Crystal & Space group & Case & Functional & Remark & Result \\
\hline
amorphous InGaO_x (In/Ga = 1/5) & - & O atom (neighbours Ga at 1.87 Å (which has 4 O), Ga at 1.90 Å (5 O), Ga at 2.15 Å (3 O); 3.08 Å from the defect) at an O vacancy holding one H (charge -1; as H on metal; the missing O was bonded to 3 Ga; nearest metals Ga at 1.8 Å, Ga at 1.8 Å, Ga at 2.0 Å, Ga at 3.3 Å and Ga at 3.6 Å) & LAK on r²SCAN geometries & such values missed their lab check; a learned potential made the glass; metals trap two of the electrons, and in HSE06 such forms are almost never as stable as charge +1 & quadrupole coupling C_Q of ¹⁷O 5.88 MHz; field-gradient asymmetry η 0.18 \\
layered hexagonal (held flat) Al0.75Sc0.25N with Mg on 4.17% of the cation sites and Hf on 4.17% of the cation sites & - & stress-free, one quasi-random Al32Sc12Hf2Mg2N48 cell & r2SCAN & not checked against measurements & lattice constant a 3.429 Å; lattice constant c 4.291 Å \\
Ir & Fm-3m & cleavage through a sheet of Zn on Ir sites in the (111) plane, 3.91 Zn per nm² or 1 per 4 primitive cells of the plane, neutral cell, cut between atomic planes 2.22 Å apart & RPBE on rescaled r²SCAN geometries & not checked against measurements & change in the rigid work of separation per Zn atom (from the pure crystal's) -0.22 eV; peak traction (in rigid separation, estimated at r2SCAN's peak opening) 34.6 GPa; relative change in the peak traction (from the pure crystal's, estimated at r2SCAN's peak opening) -7.1 % \\
hydroxylated w-ZnO(10-10), 3.0 OH_t + 3.0 OH_b + 3.0 H2O per nm² & - & O atom (in C2H3O2; bonded to C, and to Zn of the surface) of reacted acetic acid (split into C2H3O2 (on Zn) and H (on O)), θ = 0.75 nm⁻² & r²SCAN+rVV10 & other products may be lower & bond length O-C 1.27 Å; bond length O-Zn (to the surface) 2.20 Å; height above the adsorbate-free surface's top heavy atom 0.1 Å \\
H2O adsorbed at Ru(0001) with 1.9 nm⁻² of pre-adsorbed chd & - & 1.59 nm² cell, chd: 1,3-cyclohexadiene & rev-vdW-DF2 & this method missed its lab check on clean surfaces; the clean surface's cell may differ in width & change in adsorption energy from the clean surface (positive if weaker) 0.09 eV \\
Si40C44H60 model of a-SiC:H at 42 at% H & - & reaction Si-CH3 + H2S → Si-SH + CH4 of one molecule with one Si-CH3 bond, one 1.85 Å bond, chosen for its low-lying saddle point, between the attacked Si (bonded to 4 C) and the leaving C (bonded to 3 H and 1 Si, at 105°, 111° and 116° to the bond) & transition-state theory on r²SCAN+rVV10 & not checked against measurements; the glass is a bond-switching model; no tunnelling or back reaction & log10 of the prefactor in s⁻¹ (including the zero-point term, 900 °C) 13.0 \\
non-polar Pbcn phase of HfO2 with 6.25% of the cations replaced by Sr and 6.25% by W & - & stress-free, Hf28Sr2W2O64 SQS supercell, one configuration & r²SCAN+rVV10 & - & effective coordination number of Sr 6.5; mean bond length of Sr 2.417 Å; effective coordination number of Hf 5.7; mean bond length of Hf 2.083 Å; effective coordination number of W 5.4; mean bond length of W 1.905 Å \\
a-InGaZnO (In:Ga:Zn = 2:1:3) & - & Zn atom (bonded to 4 O; 2.48 Å from the defect) at interstitial H (charge -1; as a hydroxyl; nearest metals Zn at 2.3 Å, Zn at 2.3 Å, Zn at 2.5 Å, Zn at 2.6 Å and Zn at 2.8 Å) & r2SCAN & not checked against measurements; a learned potential made the glass; metals trap two of the electrons, and in HSE06 such forms are almost never as stable as charge +1; includes a lasting rearrangement of the glass; without the cell's charged background, about 0.2 eV higher per unit of positive charge; with the core hole its sign may differ & initial-state Zn 1s binding-energy shift (relative to its element's mean in the defect-free film) -0.22 eV; initial-state Zn 1s binding-energy shift (relative to the same atom without the defect) -0.14 eV \\
unsupported 6-cation-layer (001) slab cleaved from ferroelectric o-HfO2 (Pca21) & - & c-axis polarization, (1×2) surface cell, passivated with 2 OH⁻ at the positive polar face and 2 H⁺ at the negative polar face, 1 Nb on Hf sites plus 1 N on O sites in a 52 Å² cell, dopants in the top cation layer at the positive polar face & r²SCAN+rVV10 & not checked against measurements; includes a lasting rearrangement of the host & mean change on doping in the bond vectors of cation layer 1 (counted from the polarization's positive face) 0.20 Å; mean change on doping in the bond vectors of cation layer 2 (counted from the polarization's positive face) 0.12 Å; mean change on doping in the bond vectors of cation layer 3 (counted from the polarization's positive face) 0.08 Å; mean change on doping in the bond vectors of cation layer 4 (counted from the polarization's positive face) 0.03 Å; mean change on doping in the bond vectors of cation layer 5 (counted from the polarization's positive face) 0.01 Å; mean change on doping in the bond vectors of cation layer 6 (counted from the polarization's positive face) 0.01 Å \\
cubic La2O3 & - & interstitial copper (Cu_i) & HSE06 & a lower state may be missing; the carriers may be the host's own; less sure for a partly filled d or f shell; r2SCAN misplaces the host's 4f levels; the host's gap may be too narrow; this method missed its lab check & transition level above valence band (+3/+2) 0.49 eV; transition level below conduction band (+3/+2) 4.45 eV; transition level above valence band (+2/+1) 1.17 eV; transition level below conduction band (+2/+1) 3.78 eV; transition level above valence band (+1/-1) 4.30 eV; transition level below conduction band (+1/-1) 0.64 eV \\
a-InGaZnO (In:Ga:Zn = 3:2:1) & - & In atom (bonded to 6 O; 3.56 Å from the defect) at interstitial H (charge +1; as a hydroxyl; nearest metals In at 2.4 Å, In at 2.6 Å, Ga at 3.0 Å, In at 3.1 Å and In at 3.3 Å) & LAK on r²SCAN geometries & such values missed their lab check, which had only other elements; a learned potential made the glass & quadrupole coupling C_Q of ¹¹⁵In -206 MHz \\
Ta_Ni in a-Ni50Ta50 & - & sample mean, one value per site & RPBE on r²SCAN geometries & not checked against measurements; a learned potential made the glass; some hops end in hardly any well; only 1 site gave a value; sites were chosen for an easy hop of the host's atom & barrier to hop into a neighbouring Ni vacancy 2.74 eV \\
bare r-TiO2(110) (r = rutile) & - & ligand transfer O* + MoF6 → O-MoF5* + F*, which hands F to a top Ti atom (originally bonded to 5 O), A = 1.15 nm² per surface cell & RPBE//r²SCAN+rVV10 & not checked against measurements; its electronic state is in doubt; sensitive to the slab's thickness & adsorption energy before reaction (negative if bound) 0.34 eV \\
first reaction intermediate formed when H3PO4 breaks the Sc-O bond of ScCl2(H2O)-OSc(OH)2(H2O) (a model cluster for Sc2O3) in water & - & 3 further explicit waters, etchant at 1 mol/L, a path on which the metal first binds the new group; at this point: with the bond whole and a new group other than water on the metal & ωB97M-V/SMD//B3LYP-D4 & - & Sc-O Wiberg bond order (bond to the leaving group) 0.51; intrinsic atomic orbital charge on the central Sc 1.16 e; intrinsic atomic orbital charge on the leaving O -0.80 e \\
gas-phase ligand exchange Cu(iPr-amd) + SiH(CH3)3 → CuH + Si(CH3)3(N(C(CH3)(NCH(CH3)2))(CH(CH3)2)) & - & iPr-amd: N,N'-diisopropylacetamidinate & ωB97X-D3(BJ) & - & activation entropy at 298 K and 1 bar (from separated reactants, singlet path) -201.4 J/(mol K); zero-point contribution to the activation enthalpy (from separated reactants, singlet path) 6.2 kJ/mol \\
reaction Ni(EtCp)* → Ni(cyclo[C(CHCH3)CHCHCHCH])* + H* on Al-terminated Ni2Al3(10-11) & - & - & optB88-vdW//rev-vdW-DF2 & this method puts whole depositions too far uphill & reaction energy (each species adsorbed separately) -0.21 eV \\
beta-Ga2O3 & #12 & defect pair of a sulfur atom occupying an oxygen lattice site and the gallium vacancy (S_O–V_Ga), mean bond lengths 1.84 Å to the 4 O neighbours of the Ga site and 1.87 Å to the 3 Ga neighbours of the O site, net magnetization 1 μB at charge 0 and 0 μB at charge -1 & DD-r²SCAN & the same atoms are lower as another defect; such barriers missed their lab check, and real ones can be far lower & classical capture barrier from the configuration-coordinate curves (electron capture at charge 0) 0.04 eV; Marcus capture barrier (electron capture at charge 0) 0.05 eV \\
elementary reaction SiH2I2* → SiHI2* + H* on the Si-terminated (111) surface of C54-phase TiSi2 at a preadsorbed F coverage of 15.4 nm⁻² & - & lateral cell area: 1.36 nm² & harmonic transition-state theory on r²SCAN+rVV10//rev-vdW-DF2 & the same calculation in rev-vdW-DF2 missed its lab check on clean surfaces' barriers; the surface itself rearranges; the layer rearranges into a lower form than its reference; the layer has a lower arrangement that the search missed; counts from the reactant's rearranged layer; the top may be too high, as its layer is in a higher form than the reactant's; may include a further rebuilding of the surface & log10 of the forward rate constant in s⁻¹ (200 °C) 0.0; log10 of the forward rate constant in s⁻¹ (300 °C) 2.3; log10 of the forward rate constant in s⁻¹ (400 °C) 3.9 \\
diamond-cubic Ge & - & defect pair of sulfur on a lattice site and a monovacancy (S_Ge–V_Ge), at the measured lattice, charge +1, spin 1/2, about Cs symmetry, nucleus: Ge with 4 Ge at 2.44 to 2.48 Å, 5.85 Å from the atom with the most spin, mean of 2 alike & HSE06 & probably depends on the cell's size; sensitive to the k-mesh; rough, as it's sensitive to the k-mesh; the isotropic part lacks core polarization & principal ⁷³Ge hyperfine value (smallest in size) -8.19 MHz; principal ⁷³Ge hyperfine value (middle in size) -8.47 MHz; principal ⁷³Ge hyperfine value (largest in size) -15.1 MHz \\
ZnF2(110) & - & ligand transfer F* + Hacac → acac* + HF, which hands acac to a top Zn atom (originally bonded to 5 F), 1.65 nm² cell & r²SCAN+rVV10 & - & O-Zn distance at the transition state (a bond that the reaction forms) 1.94 Å; H-F distance at the transition state (a bond that the reaction forms) 0.96 Å; H-O distance at the transition state (a bond that the reaction breaks) 2.14 Å; F-Zn distance at the transition state (a bond that the reaction breaks, shorter of two) 2.21 Å; F-Zn distance at the transition state (a bond that the reaction breaks, longer of two) 2.97 Å; lower bound on the transition state's imaginary frequency 196 cm-1 \\
amorphous GaZnO_x (Ga/Zn = 5/1) & - & Ga atom (bonded to 5 O; 2.29 Å from the defect) at interstitial H (charge -1; as a hydroxyl; nearest metals Ga at 2.3 Å, Ga at 2.6 Å, Ga at 2.7 Å, Zn at 3.0 Å and Ga at 3.2 Å) & LAK on r²SCAN geometries & such values missed their lab check; a learned potential made the glass; metals trap two of the electrons; includes a lasting rearrangement of the glass & quadrupole coupling C_Q of ⁷¹Ga 9.9 MHz \\
F-43m InAs with [Cl_As] = 1.1×10²¹ cm⁻³ (6.25% of As sites) & - & periodic array of neutral dopants, at the undoped r2SCAN+rVV10 lattice, site symmetry mm2, no spin-orbit coupling & HSE06 on r²SCAN geometries & not checked against measurements; the host is distorted throughout the cell; the conduction band edge is ill-defined & shift on doping of the lowest level into which the conduction band edge splits -1.003 eV; spectral weight of the lowest level into which the conduction band edge splits 21 %; shift on doping of the second-lowest level into which the conduction band edge splits 0.497 eV; spectral weight of the second-lowest level into which the conduction band edge splits 55 % \\
m-HfO2 & - & defect pair of a sulfur atom occupying an oxygen lattice site and interstitial hydrogen (S_O–H_i), O site surrounded by 3 Hf atoms averaging 2.08 Å away, m_tot(q = 0) = 1 μB, m_tot(q = -1) = 0 μB & DD-r²SCAN & one charge is never the lowest (negative U); the host also self-traps holes; such values missed their lab check & emission width at 0 K (hole capture at charge -1) 0.50 eV \\
cobalt at the coincidence-lattice interface between the (111) face of Rh and the (001) face of TiN & - & area per solute 1.00 nm², supercell with 16:11 surface cells, rotation angle 4.3°, in-plane strains in TiN of 2.4% and -0.8% & r2SCAN & this method missed its lab check; an idealized interface, with no sites tried inside the TiN; the host has moments that may be an artifact & Rice-Wang change in the work of separation per solute atom (negative if embrittling) (solute on the TiN fracture surface) 2.50 eV; change in the work of separation per area (solute on the TiN fracture surface) 0.40 J/m² \\
HfO2/SiO2 on Si(110) & - & O atom (bonded to 3 Hf at 1.97 to 2.66 Å; 2.8 Å from the defect's centre; 2.5 Å into the amorphous HfO2 from the SiO2/HfO2 interface nearest the channel's upper face) at an O vacancy (charge 0; 2.9 Å into the amorphous HfO2 from the SiO2/HfO2 interface nearest the channel's upper face) in a stack & r²SCAN ΔSCF on HSE06 geometries & atoms' shifts narrowly missed their lab check; one small model of the interface; not converged with the cell's size & core-level O 1s binding-energy shift (relative to the same atom without the defect) -0.04 eV \\
hydroxylated (101) face of α-cristobalite SiO2 with 4.9 OH nm⁻² present as single silanols & - & band of the Si-O stretch of OH bonded to Hf and Si (mixed with the torsion of OH bonded to Si; 2 modes per cell) at the reacting site before the step Hf-O-H* + GaMe3 → Hf-O-GaMe2* + CH4 (earlier: HfCl4 binds at O-H and loses Cl as HCl, then H2O replaces the grafted group's Cl with OH, releasing HCl (three times)), A_cell = 1.6 nm² & rev-vdW-DF2 & - & mean length of the stretching bonds 1.682 Å \\
amorphous InGaZnO4 quenched at 270 K/ps & - & In atom (neighbours O at 2.03, 2.07, 2.15, 2.22 and 2.27 Å; nearest metal Ga at 3.01 Å; 2.2 Å from the defect) at an O vacancy (charge +2; the missing O was bonded to 1 In, 1 Ga and 1 Zn; nearest metals Zn at 1.9 Å, In at 2.2 Å, Zn at 2.5 Å, Ga at 3.1 Å and Zn at 3.4 Å) & r2SCAN & not checked against measurements; a learned potential made the glass; includes a lasting rearrangement of the glass; without the cell's charged background, about 0.2 eV higher per unit of positive charge; with the core hole its sign may differ & initial-state In 1s binding-energy shift (relative to its element's mean in the defect-free film) 0.12 eV; initial-state In 1s binding-energy shift (relative to the same atom without the defect) 0.69 eV \\
regular Zr-O bond near the a-ZrO2/a-Al2O3 interface & - & 1.3 Å into the amorphous ZrO2 from interface 1, total charge 0, reaction: Zr-O + H2 → Zr-H + H-O & r²SCAN + transition-state theory with a kT/h prefactor & one path at one site in one model; not checked against measurements & log10 of the zero-point-corrected forward rate per second (at 125 °C) 9.4; log10 of the zero-point-corrected forward rate per second (at 400 °C) 11.1; log10 of the zero-point-corrected reverse rate per second (at 125 °C) 4.8; log10 of the zero-point-corrected reverse rate per second (at 400 °C) 8.4 \\
amorphous InGaO_x (In/Ga = 1/2) & - & Ga atom (bonded to 4 O; 2.42 Å from the defect) at interstitial H (charge +1; as a hydroxyl; nearest metals Ga at 2.4 Å, Ga at 2.4 Å, Ga at 3.0 Å, Ga at 3.1 Å and In at 3.4 Å) & HSE06 on r²SCAN geometries & such values missed their lab check; a learned potential made the glass & quadrupole coupling C_Q of ⁷¹Ga 19.9 MHz \\
an O vacancy near the interface of orthorhombic Hf0.5Zr0.5O2(100) on amorphous SiO2 & - & 1.9 Å into the amorphous SiO2 from interface 1 & HISS & one site in one model; a metastable level in HSE06; the same calculation in HSE06 missed its lab check & transition level above valence band of orthorhombic Hf0.5Zr0.5O2 (+1/0) 1.84 eV \\
amorphous Si3N4 surface terminated with 4.3 NH2 and 4.3 NH per nm² & - & etch step (*N)2Si(OH)2 + H2O(g) + H2O(g) → (*N)Si(OH)3 + *NH + H2O(g) (H2O breaking the Si-N back bond, with a second H2O as the proton's relay; once the site has reacted with 1 H2O), site: Si, initial bonds: O 1.63 Å, O 1.66 Å, N 1.75 Å, N 1.79 Å, bond broken: 1.75 Å, cell area: 1.16 nm² & HSE06-D3(BJ)//r²SCAN+rVV10 & its edge-sharing tetrahedra may be unusually reactive; one patch of a glass that a learned potential made; one site of one small amorphous model; the surface is metastable, as it has a lower form & calculated gap of the thin slab with its surface states (after the step, with any gaseous product gone) 4.50 eV; highest occupied level of the slab (after the step, with any gaseous product gone, relative to vacuum) -5.38 eV; lowest unoccupied level of the slab (after the step, with any gaseous product gone, relative to vacuum) -0.88 eV \\
Si32P4O74 model of phosphosilicate glass with one phosphorus atom per eight silicon atoms & - & reaction P-O + HBr → P-Br + H-O of one molecule with one P-O bond, one typical scissile bond of 1.56 Å, first coordination shell of the attacked P: 4 O, of the leaving O: 1 P and 1 Si subtending 127° & r²SCAN+rVV10 & barely checked against measurements; the glass is a bond-switching model; other bonds change too; probably about 0.2 eV too low, to judge by coupled cluster on molecules; the highest of 2 saddles; a higher saddle may lie on the way & transition-state energy (relative to the free gas and the empty glass) 2.35 eV; activation barrier (from the molecule's lowest state beside the bond) 2.57 eV \\